First-principles data

formula; space group; system; theory; remark; result
substitutional Nb_Hf in the a-HfO₂-based stack between TiN(001) electrodes, O excess 5.2 nm⁻²; -; mixed N/O site (1 N, 7 O), 2.6 Å from the electrode's outermost plane at interface 1, 8.6×10¹³ cm⁻²; PBEsol; one site in one model; "number of Bader electrons that the electrode gains from the defect 0.30; Bader charge of the Nb atom 2.69 e"
the aqueous cleavage of the Si-N bond of SiF3-NHSi(OH)3 (a cluster model of silicon nitride) by acid hydrolysis with H3O⁺; -; 3 further explicit waters, etchant at 1 mol/L, associative path; LC-ωPBE-D3(BJ)/SMD//B3LYP-D4; "this method missed its lab check; ωB97M-V's Si-N barriers are far below those from measured etch rates"; "Gibbs energy barrier at 25 °C (largest rise from the reactants or any minimum reached first) 56.3 kJ/mol; log10 of the Eyring rate per bond in s⁻¹ (25 °C, 1 mol/L of etchant) 2.9"
C-type Y₂O₃; -; Si–vacancy defect pair (Si_Y–V_Y), charge -1, spin 1/2, on the Y site with 6 O at a mean 2.28 Å and the Y site with 6 O at a mean 2.28 Å, about C1 symmetry, nucleus: O with 1 Si at 1.68 Å and 3 Y at 2.53 to 2.87 Å, 2.72 Å from the atom with the most spin; HSE06; this charge is never the stable one; "principal ¹⁷O hyperfine value (smallest in size) -1.82 MHz; principal ¹⁷O hyperfine value (middle in size) -2.00 MHz; principal ¹⁷O hyperfine value (largest in size) -30.5 MHz; core-polarization part of the isotropic ¹⁷O hyperfine coupling 7.86 MHz"
amorphous In-Ga-Zn oxide (In:Ga:Zn = 2:1:3); -; "O atom (neighbours Ga at 1.81 Å (which has 3 O), Ga at 1.88 Å (5 O), In at 2.12 Å (5 O); 2.1 Å from the defect) at an O vacancy with one H 3.6 Å away (charge -1; as H on metal; the missing O was bonded to 1 In, 2 Ga and 1 Zn; the metals nearest to the vacant site are Ga at 1.3 Å, In at 1.7 Å, Zn at 2.7 Å, Ga at 3.1 Å and Zn at 3.3 Å)"; HSE06 ΔSCF on r²SCAN geometries; "not checked against measurements; a learned potential made the glass; metals trap two of the electrons, and in HSE06 such forms are almost never as stable as charge +1; without the cell's charged background, about 0.2 eV higher per unit of positive charge"; core-level O 1s binding-energy shift (relative to its element's mean in the defect-free film) -0.15 eV
SiO₂(101) (α-cristobalite, 4.9 single silanols/nm²); -; "band of the O-H stretch of weakly hydrogen-bonded OH bonded to Si (the lower in wavenumber of 2 such; one mode per cell) at the reacting site before the step O-H* + InMe3 → O-InMe2* + CH4, simulation cell of 1.6 nm²"; r²SCAN+rVV10; "such values missed their lab check in r2SCAN+rVV10; rough for a hydrogen-bonded group"; anharmonic wavenumber (Morse estimate) 3500 cm-1
second transition state in the aqueous oxidation of the Si-Si bond of SiH(NH2)2-SiH3 (a cluster model of silicon-rich nitride) by HO2⁻; -; "3 further explicit waters, etchant at 1 mol/L, multistep oxidation; at this point: Si-O forms, Si-Si breaks and O-O breaks"; ωB97M-V/SMD//B3LYP-D4; -; "Si-Si Wiberg bond order (bond to the leaving group) 0.68; intrinsic atomic orbital charge on the central Si 1.25 e; intrinsic atomic orbital charge on the leaving Si 0.27 e"
O-vacancy–2H complex near the interface of a HfO₂ overlayer on Ge(001); -; in amorphous HfO₂, 0.4 Å from interface 1, where the upper (001) face of Ge meets HfO₂; r2SCAN; "one site in one model; one charge is only metastable; the passivant doesn't stay bonded at the defect; an unsure charge correction; the same calculation in HSE06 missed its lab check"; transition level above valence band of Ge (+3/+2) -0.44 eV
amorphous In-Ga-Zn-O (In:Ga:Zn = 2:3:1); -; "H atom (neighbours Ga at 1.64 Å (which has 3 O), In at 2.11 Å (5 O); nearest O at 2.74 and 2.84 Å) at an O vacancy holding two H (charge +2; as one H on metal and a hydroxyl; the missing O was bonded to 1 In and 2 Ga; nearest metals Ga at 1.9 Å, In at 2.1 Å, Ga at 2.5 Å, In at 3.1 Å and Ga at 3.5 Å)"; LAK on r²SCAN geometries; "such values missed their lab check, which had only other elements; a learned potential made the glass"; "quadrupole coupling C_Q of ²H 0.073 MHz; field-gradient asymmetry η 0.11"
h-BN; P6₃/mmc; Be–C defect pair (Be_B–C_B), experimental lattice parameters, q = -1, S = 1/2, approximately Cs symmetry; PBEsol on HSE06 geometries; -; "net spin on all the B atoms 0.43 electrons; net spin on all the Be atoms 0.01 electrons; net spin on all the C atoms 0.40 electrons; net spin on all the N atoms 0.16 electrons"
ordered GeSe₀.₂₅S₀.₇₅; P-1; Be incorporated on the Ge sublattice (Be_Ge), ordered alloy, site 2i (3 × S, avg. 2.44 Å), optimal growth for this defect, Δμ(Be) = -1.87 eV, Δμ(Ge) = 0 eV vs. pure elements; r²SCAN+rVV10 with HSE06 band edges; "a lower state may be missing; not checked against measurements"; "formation energy with Fermi level at valence band top (charge 0) 0.95 eV; formation energy with Fermi level at valence band top (charge -2) 3.95 eV; formation energy with Fermi level in mid gap 0.95 eV"
gaseous V(NtBu)Br3; -; name: tribromo(tert-butylimido)vanadium; PBE0-D3(BJ)//ωB97X-D3(BJ); not checked against measurements; adiabatic ionization energy 9.16 eV
CoCl₂* → CoCl* + Cl* on Co/Si-terminated CoSi(100) with 6.8 preadsorbed CH₃ per nm²; -; A = 1.17 nm²; rev-vdW-DF2; "the barrier may be too high, as the path starts above the reactants' lowest state; the layer rearranges into a higher form than its reference, and a lower one may exist"; "Co-Cl distance in the transition state (breaking bond) 2.96 Å; magnitude of the transition state's imaginary frequency (rigid slab) 72 cm-1; net Bader charge on the adsorbate in the transition state -0.89 e; zero-point correction to the forward barrier -0.03 eV"